SrGaPaO5 in C2/c by r2SCAN → electron band mass 47.00 m_e
V₂Fe₃Ge in #194 by r2SCAN → largest local spin moment inside an integration sphere 2.48 μB